Simulation summary

gaseous CF2, name: difluorocarbene by B2GP-PLYP-D3(BJ)//ωB97X-D3(BJ) → vertical ionization energy 12.11 eV, adiabatic ionization energy 11.24 eV, adiabatic electron affinity 0.24 eV
bare (100)-oriented TiN relative to amorphous Si3N4 with surface group densities of 4.3 nm⁻² for NH2 and 4.3 nm⁻² for NH, initial uptake of tricarbonyl(2,3-dimethylbutadiene)ruthenium after the inhibitor aniline (100 Pa; a full layer wherever it stays), P_prec = 10 Pa by transition-state theory on r2SCAN+rVV10 (no better than guessing on published processes) (remark: this method missed its lab check on sticking probabilities; first steps on ideal surfaces, not a film's selectivity; one patch of a glass that a learned potential made; the slab has a lower form; this approach missed its lab check on selectivity; uptake on TiN(100) is rough) → log10 of the uptake rate on TiN(100) over that on Si3N4 (150 °C) -30.4, log10 of the uptake rate on TiN(100) over that on Si3N4 (250 °C) -25.1, log10 of the uptake rate on TiN(100) over that on Si3N4 (350 °C) -21.4
Ca and Ti co-doped wurtzite AlN (8.33% and 8.33% of cation sites, respectively), relaxed lattice parameters and positions (zero stress), one Al40Ca4Ti4N48 SQS, no configurational averaging by r2SCAN+rVV10 → density 3.311 g/cm³, effective polar phonon frequency (perpendicular to c) 624 cm-1, effective polar phonon frequency (along c) 547 cm-1
the gas-phase dissociation GeBr3I → GeBr2I + Br by PBE0-D3(BJ)//ωB97X-D3(BJ) (remark: not checked against measurements) → bond dissociation energy at 0 K 2.97 eV
reaction SeO2⁺(g) → SeO(g) + O⁺(g) by ωB97M-V//ωB97X-D3(BJ) (remark: not checked against measurements) → dissociation energy at 0 K 6.19 eV
orthorhombic Al3Ni (Pnma), anti-site disordering, LRO parameter 0.75, ordered = 1, random = 0 by PBEsol → root-mean-square displacement of the atoms from their lattice sites 0.30 Å, largest principal strain against the perfect crystal at equal volume (in any cell, uncertain by up to 2 points) 1.4 %
initially clean Ge(100)-p(2×2) with buckled dimers after adsorption of 12.5 H atoms per nm², removal of one surface atom as GeH2(g), 1.28 nm² surface cell by rev-vdW-DF2//r2SCAN+rVV10 (remark: not checked against measurements; a rebuilt layer, which a real surface needn't reach; an upper bound) → removal energy (at the easiest site found, with any ligands taken from the surface) 2.05 eV
C (Fd-3m), interstitial Li by HSE06 (remark: the carriers may be the host's own; a lower state may be missing; the host's gap may be too narrow; this method missed its lab check) → transition level above valence band (+1/0) 4.74 eV, transition level below conduction band (+1/0) 0.56 eV
A15 Nb3Ga, r2SCAN-optimized geometry by r2SCAN+SOC + Boltzmann transport with a constant relaxation time (remark: the same calculation in r2SCAN missed its lab check on Hall coefficients for a constant mean free path; the lattice has imaginary phonons at 295 K in one or more functionals; the mean Hall coefficient's sign depends on the scattering that is assumed) → ordinary weak-field Hall coefficient at 295 K (negative if electron-like) 0.796 ×10⁻¹⁰ m³/C
Pca2₁ HfO2 with 6.25% Ce on the cation sites, (111) thin film, in-plane biaxial strain 0%, one Hf30Ce2O64 quasirandom supercell, homogeneous ferroelectric switching with the path passing through the tetragonal polymorph by PBEsol (remark: not checked against measurements) → switching barrier 66.5 meV per formula unit, energy of the reversed state relative to the start, with the dopants left in place 2.8 meV per formula unit, spontaneous polarization (half the charge switched along c) 51.8 μC/cm²
the Ru vacancy on Al-terminated Os2Al3-type Ru2Al3(101), ideal cut, lowest-energy termination by PBEsol (remark: the same calculation in r2SCAN missed its lab check on pure metals' adatoms; its lowest form is Al vacancy plus Al on Ru's site; a lower path may exist; this ideal face wouldn't be stable in equilibrium; uses lower magnetic states in which it wasn't relaxed) → migration barrier (across [010]) 3.61 eV, activation energy of diffusion, formation plus migration (across [010], stoichiometric crystal at 300 °C) 4.67 eV, migration barrier counted from the lowest metastable state on its path (across [010]) 3.61 eV
a-InGaZnO (In:Ga:Zn = 1:3:6), Zn atom (bonded to 4 O; 3.53 Å from the defect) at an O vacancy (charge +2; the missing O was bonded to 1 Ga and 2 Zn; nearest metals Ga at 1.8 Å, Zn at 2.6 Å, Zn at 3.0 Å, Zn at 3.3 Å and Zn at 3.5 Å) by HSE06 on r2SCAN geometries (remark: such values missed their lab check; a learned potential made the glass; includes a lasting rearrangement of the glass) → quadrupole coupling C_Q of ⁶⁷Zn 21.3 MHz
low-density a-InGaZnO4 model with ρ = 5.53 g·cm⁻³, Ga atom (bonded to 4 O at 1.84 to 1.86 Å), defect-free quenched configuration #4 by LAK on r2SCAN geometries (remark: such values missed their lab check; a learned potential made the glass) → quadrupole coupling C_Q of ⁷¹Ga 7.8 MHz
lone molybdenum (Mo) atom on free-standing pristine graphene, lattice stretched 2% in both in-plane directions by HSE06+rVV10 on r2SCAN+rVV10 geometries (remark: the same calculation in r2SCAN+rVV10 missed its lab check) → binding energy (at its deepest site, against the free atom, positive if bound) 0.33 eV, energy relative to the free atom (at the transition state for passing through) 6.36 eV
gas-phase dissociative electron attachment e⁻ + ZnHEt → ZnH + C2H5⁻ by CCSD(T)//ωB97X-D3(BJ) (remark: not checked against measurements) → thermochemical threshold energy at 0 K 3.23 eV
monoclinic HfO2, Al_Hf-F_O associate, charge state +1, total spin 1/2, O site with CN = 3 (avg. O–Hf 2.08 Å), point group ≈ C1 by r2SCAN on HSE06 geometries (remark: a lower, rearranged state exists) → net spin on all the Al atoms 0.00 electrons, net spin on all the F atoms 0.00 electrons, net spin on all the Hf atoms -0.03 electrons, net spin on all the O atoms 1.03 electrons
hydroxyl-terminated wurtzite ZnO(0001) with bridging OH at a surface density of 5.6 nm⁻², surface O atom (bonded to 3 Zn, and to Zn of the adsorbate; level with the adsorbate-free surface's top heavy atom) beside the adsorbed product of the step O-ZnEt* + O3 → O-Zn(CH2CH2-OOOH)* (earlier: ZnEt2 binds at O-H and loses Et as C2H6), adsorption density 0.92 nm⁻² by r2SCAN ΔSCF on r2SCAN+rVV10 geometries (remark: its lab check passed, but had no case like this; the slab has an unscreened polarization field; the slab's own field lowers the top's lines by roughly 0.2 eV against the substrate's; the product may have lower forms) → core-level O 1s binding energy (from the vacuum level of the adsorbate-free surface, calibrated to one measured line) 532.63 eV, core-level O 1s binding-energy shift (relative to the substrate's own line) -0.64 eV, initial-state part of the O 1s shift (relative to the substrate's own line) -0.56 eV
the reaction Rh(CH2CHCCH2)(Cp)* → Rh(Cp)* + CH2CHCCH2* on Rh(211) by RPBE//rev-vdW-DF2 → activation barrier from the adsorbed reactant 0.05 eV
4H-SiC(000-1) with H on all other sites, reaction N2(g) → N2* (addition to dangling bonds; one N atom bonds to each site) at two neighbouring top atoms (bare C and bare C), 0.98 nm² surface cell by RPBE//r2SCAN+rVV10 (remark: not checked against measurements) → adsorption energy before reaction (negative if bound) 0.08 eV, reaction energy (from the separated reactants to the product) 0.36 eV
Zn and Ta co-doped wurtzite AlN (4.17% and 2.08% of cation sites, respectively), relaxed lattice parameters and positions (zero stress), one Al45Zn2TaN48 SQS, no configurational averaging by r2SCAN (remark: not checked against measurements) → lattice constant a 3.122 Å, lattice constant c 4.997 Å
Si (Fd-3m), ordered In-for-Si substitution (1 per 16 Si sites), Si15In (F-43m), uncharged cell, stretched in the [111] direction with all other strains free to relax by r2SCAN → distance between the Si-Si neighbours that the load stretches most (at 12.5% tensile strain) 2.670 Å, distance between the Si-Si neighbours that the load stretches most (at 15% tensile strain) 2.759 Å, distance between the Si-Si neighbours that the load stretches most (at 17.5% tensile strain) 2.886 Å, distance between the Si-Si neighbours that the load stretches most (at 18.8% tensile strain) 2.937 Å, distance between the Si-Si neighbours that the load stretches most (at 20% tensile strain) 3.021 Å
cubic Ta (Im-3m), V substituting for Ta at the (112) coherent twin boundary, after shear displacement parallel to the boundary plane, starting from the ideal structure by RPBE on r2SCAN geometries (remark: not checked against measurements; this method finds another magnetic state) → segregation energy (on the site nearest the fault plane, negative if bound) 0.013 eV, segregation energy (on the lowest site near the fault, negative if bound) -0.064 eV
the first intermediate in the aqueous cleavage of the Si-N bond of Si(NH2)3-NHSiH3 (a cluster model of silicon nitride) by HO2⁻ (keeping its O-O bond), 3 further explicit waters, etchant at 1 mol/L, associative path; at this point: adduct by ωB97M-V/SMD//B3LYP-D4 → Si-N Wiberg bond order (bond to the leaving group) 0.73, intrinsic atomic orbital charge on the central Si 1.68 e, intrinsic atomic orbital charge on the leaving N -1.17 e, Si-O Wiberg bond order (new bond) 0.40
gas-phase dissociative ionization e⁻ + WF5(OtBu) → WF5 + OtBu⁺ (rearranged) + 2 e⁻ by ωB97M-V//ωB97X-D3(BJ) (remark: not checked against measurements) → thermochemical threshold energy at 0 K 9.78 eV
short-circuited SrIrO3(001)/wurtzite AlN(0001)/SrIrO3(001) capacitor with SrO-terminated electrodes, 8 cation planes thick, cubic perovskite SrIrO3 strained to fit the film, abrupt single-domain model, planes counted from the interface that the polarization points away from by r2SCAN+rVV10 (remark: not checked against measurements; an electrode reconstructed) → out-of-plane polar cation-anion offset in cation plane 7 0.54 Å, out-of-plane polar cation-anion offset in cation plane 8 0.49 Å
near-interfacial germanium vacancy in a SiO2/Si0.75Ge0.25 heterostructure ((001) orientation, Si0.75Ge0.25 strained to match Si), 7.7 angstroms inside the Si0.75Ge0.25 from interface 1, at a site with 1 Ge and 3 Si bonds by HISS (remark: one site in one model; shallow levels aren't counted) → stable charge with the Fermi level at the VBM of Si0.75Ge0.25 1 e, stable charge with the Fermi level at the CBM of Si0.75Ge0.25 -2 e
4H-SiC/SiO2 heterostructure formed on the polar faces (model no. 4), C atom (bonded to 3 Si at 1.79 to 1.80 Å; 2.0 Å from the defect's centre; 5.9 Å into the 4H-SiC from the interface at the C face (000-1) of 4H-SiC) at a Si vacancy (charge -2; spin moment 2 μB; 3.9 Å into the 4H-SiC from the interface at the C face (000-1) of 4H-SiC) in a stack by r2SCAN ΔSCF on HSE06 geometries (remark: atoms' shifts narrowly missed their lab check; one small model of the interface; the mean of any spin-split line) → core-level C 1s binding-energy shift (relative to the mean line inside the 4H-SiC without the defect) -2.49 eV
gaseous W(CO)(PH3), name: carbonyl(phosphine)tungsten by ωB97X-D3(BJ) → W-C distance 1.873 Å, W-P distance 2.311 Å, C-W-P angle 77 degrees
Si3N4 glass, reaction Si-N + H2 → Si-H + H-N of one molecule with one Si-N bond, one scissile bond of 1.79 Å selected for a low-lying transition state, with 4 N around the target Si and 3 Si around the leaving N, whose other bonds are at 108° and 123° to it by r2SCAN+rVV10 (remark: barely checked against measurements; a learned potential made the glass; other bonds change too; probably about 0.2 eV too low, to judge by coupled cluster on molecules) → transition-state energy (relative to the free gas and the empty glass) 1.50 eV, activation barrier (from the molecule's lowest state beside the bond) 0.65 eV
nitrogen vacancy (V_N) in the vicinity of the Al2O3/Al0.25Ga0.75N(0001) interface, Al2O3 on Ga-face Al0.25Ga0.75N(0001), interface 1, 4.0 Å deep in the Al0.25Ga0.75N, 2 Al + 2 Ga neighbours by r2SCAN (remark: one site in one model; one charge is only metastable; the same calculation in HSE06 missed its lab check) → transition level above valence band of Al0.25Ga0.75N (0/-1) 3.00 eV
aqueous cleavage of the Si-N bond of Si(OSi(OH)3)(OH)2-NHSiH3 (a cluster model of nitride with silica on it) by F⁻, 3 added explicit waters, c(etchant) = 1 mol/L, along the associative path by PBE0-D3(BJ)/SMD//B3LYP-D4 (remark: this method missed its lab check) → Gibbs energy of the product complex relative to the separated reactants (25 °C) -19.0 kJ/mol
α-quartz SiO2 (P3221), C_Si-Cu_i associate, charge +2, spin 1/2, about C1 symmetry, nucleus: O with 2 Si at 1.67 to 1.68 Å and 1 Cu at 1.94 Å, 1.94 Å from the atom with the most spin by HSE06 → principal ¹⁷O hyperfine value (smallest in size) -12.0 MHz, principal ¹⁷O hyperfine value (middle in size) -12.1 MHz, principal ¹⁷O hyperfine value (largest in size) -26.5 MHz, core-polarization part of the isotropic ¹⁷O hyperfine coupling 2.75 MHz